Simulation summary

WC gives tetragonal TlGaBi₂ (P4/mmm, #123) (remark: doubtful: the k-mesh, or the interpolation on it, may be too coarse) a density of states within about 0.2 eV of the Fermi level of 0.474 states/eV per atom and a mean Fermi velocity of 7.052 10⁵ m/s.
PBE gives monoclinic MgAg₂ (C2/m, #12) a density of states within about 0.2 eV of the Fermi level of 0.268 states/eV per atom.